DFT results

Compound	Space group	Method	Lattice thermal conductivity along the a axis at 300 K from the Boltzmann transport equation with r2SCAN [W m-1 K-1]	Phonon thermal conductivity along b at 300 K from r²SCAN Boltzmann transport calculations [W m-1 K-1]	κph ∥ c (300 K, BTE, r2SCAN) [W m-1 K-1]	Cutoff MFP giving half of the total lattice thermal conductivity at 300 K by the BTE with the r2SCAN meta-GGA [nm]	Lattice contribution to the thermal conductivity at 300 K (directional average, single isotope per element, r2SCAN + BTE) [W m-1 K-1]	4ph scattering rate Γ_4ph normalised by the total rate for heat-carrying modes at 300 K (BTE with r2SCAN force constants) [%]
triclinic K2Ca4Si8O21	#2	r2SCAN	1.51	1.83	1.52	2.2	1.62	22.0